formula; space group; case; method; result
HfTi3Nb2Sb2; Pmm2; -; PBEsol; "volumetric mass density 8.67 g/cc; E_compound − E_competing phases 67 meV per atom; Fermi-level density of states 1.44 per eV per atom"
CuSeF; No. 2; -; r²SCAN; "volumetric mass density 5.56 g/cc; E_compound − E_competing phases 55 meV per atom; E_coh per atom 3.35 eV per atom; Fermi-level density of states 0.22 per eV per atom"
MnFeNS; Pna21; -; r²SCAN; "volumetric mass density 4.36 g/cc; E_compound − E_competing phases 69 meV per atom; E_coh per atom 4.48 eV per atom"
MgZnGe₂As₄; No. 17; -; r2SCAN+rVV10; "volumetric mass density 4.75 g/cc; E_compound − E_competing phases 19 meV per atom; E_coh per atom 3.25 eV per atom"
K2NiO3; Cmcm; -; r2SCAN+U; volumetric mass density 3.47 g/cc
Hf₇Ni₃; No. 186; -; r²SCAN; "volumetric mass density 12.52 g/cc; E_compound − E_competing phases 18 meV per atom; E_coh per atom 6.13 eV per atom; Fermi-level density of states 0.97 per eV per atom"
BaY₂Si₂O₈; No. 143; -; r²SCAN; "volumetric mass density 4.27 g/cc; E_compound − E_competing phases 120 meV per atom; E_coh per atom 6.62 eV per atom"
Pd₃Ga₂O₉; No. 12; -; r²SCAN; "volumetric mass density 5.25 g/cc; E_compound − E_competing phases 21 meV per atom; E_coh per atom 4.12 eV per atom"
HoAgS₂; No. 166; -; r2SCAN+rVV10; "volumetric mass density 6.70 g/cc; E_compound − E_competing phases 28 meV per atom"
La3Ac4Te8; I4/mmm; -; r2SCAN+rVV10; "volumetric mass density 6.84 g/cc; E_compound − E_competing phases 37 meV per atom; E_coh per atom 5.02 eV per atom; Fermi-level density of states 0.45 per eV per atom"
Mg₂ZnSe₆; No. 14; -; r2SCAN+rVV10; "volumetric mass density 4.96 g/cc; E_compound − E_competing phases 57 meV per atom; E_coh per atom 3.19 eV per atom"
LiRu₇Rh₄; No. 187; no spin; r²SCAN; "volumetric mass density 11.50 g/cc; E_coh per atom 5.62 eV per atom; Fermi-level density of states 0.937 per eV per atom"